At the r2SCAN meta-GGA level, Li2ScP2 (P-3m1) shows a net magnetization of 0.0 μ_B/atom. At the r2SCAN meta-GGA level, Sc3BSb (Pm-3m) shows a net magnetization of 0.0 μ_B/atom. According to r2SCAN+rVV10, BeBrCl (Cmmm) has a net magnetization of 0.0 μ_B/atom. According to r2SCAN meta-GGA, Tc2BH (P63/mmc) has a net magnetization of 0.0 μ_B/atom. According to r2SCAN+rVV10, ThSnAs (P4/nmm) has a net magnetization of 0.0 μ_B/atom. According to r2SCAN+rVV10, Pt6HgIn5 (Imm2) has a net magnetization of 0.0 μ_B/atom. At the r2SCAN+rVV10 level, HfP2S7 (C2) shows a net magnetization of 0.0 μ_B/atom. At the r2SCAN meta-GGA level, YIrP (Pnma) shows a net magnetization of 0.0 μ_B/atom.